DFT results

r2SCAN shifted to the HSE06 gap gives monoclinic Li4PbSnO6 (C2) a direct absorption edge (α = 1 μm⁻¹) of 3.95 eV, a calculated absorption edge offset above E_g of 0.28 eV, a direct absorption edge (α = 10 μm⁻¹) of 4.43 eV, an α at 589 nm (direct transitions only) of 0.00 per μm and an ideal solar conversion efficiency of a 0.5 micron thick PV cell without phonon-assisted absorption of 0.1 %. r2SCAN+SOC gives monoclinic Na4GeSe4·14H2O (C2) a valence-band spin-splitting energy of 55 meV and a spin-orbit-induced spin splitting in the conduction band of 0.00 meV. r2SCAN+rVV10 predicts that Rb4Np3HfS8 (R-3m) has a magnitude of the Np spin magnetic moment with spin-orbit coupling of 3.51 Bohr magnetons and a magnitude of the Hf spin magnetic moment with spin-orbit coupling of 0.23 Bohr magnetons. r2SCAN gives orthorhombic Ba5TiN4F2 (Amm2) a bulk elastic modulus of 61 GPa. r2SCAN gives tetragonal Ti2WPd (P4/mmm) an EFG V_zz (Ti) of 3.38 ×10²¹ V/m², a titanium electric field gradient (EFG) asymmetry parameter of 0.86, a Ti quadrupolar coupling magnitude of 20.2 MHz, a highest ν_NQR(Ti) of 3.98 MHz, an EFG V_zz (W) of -24.9 ×10²¹ V/m² and a tungsten electric field gradient (EFG) asymmetry parameter of 0.00. r2SCAN+rVV10 gives AgBiSBr2 (Cmcm) a band-gap shift per unit pressure of 35.6 meV/GPa, a calculated volumetric deformation potential of the energy gap of -1.50 eV, a calculated derivative of the smallest direct gap with respect to ln V of -1.50 eV and an inverse volume compressibility of 42.2 GPa. r2SCAN+U+rVV10 predicts that SrPb2MnBr8 (P2/m) has a m_e* (DOS) of 2.9 m_e, a CB effective density of states at room temperature of 1.2e+20 per cm³, a splitting between the lowest CB and the next like-spin CB of 0.04 eV, an effective hole mass of 1.2 m_e, a hole density-of-states effective mass of 1.7 m_e and an effective density of states in the valence band at room temperature of 5.6e+19 per cm³. r2SCAN gives orthorhombic Sr2ScGaS5 (Cmc21) an EFG V_zz (Sc) of 1.01 ×10²¹ V/m², a scandium electric field gradient (EFG) asymmetry parameter of 0.27, a Sc quadrupolar coupling magnitude of 5.35 MHz, a highest ν_NQR(Sc) of 1.14 MHz, an EFG V_zz (Ga) of -4.91 ×10²¹ V/m² and a gallium electric field gradient (EFG) asymmetry parameter of 0.70. r2SCAN+rVV10 predicts that monoclinic Ca5SnTe6 (C2/m) has an elastic tensor component C46 of 12.0 GPa. r2SCAN predicts that orthorhombic HfAu3 (Pmmn) has an average Bader volume of Hf of 12.7 Å3 and an average Bader volume of Au of 19.7 Å3. r2SCAN gives cubic Rb2UPuO6 (Fm-3m) a U–O nearest-neighbor distance of 2.09 Å, a Pu–O nearest-neighbor distance of 2.24 Å and a Rb–O nearest-neighbor distance of 3.07 Å. r2SCAN predicts that Ag8Ga2Al3 (C2/m) has an Im ε_inter at ħω = 3 eV of 11 and an Im ε_inter at ħω = 5 eV of 3.6.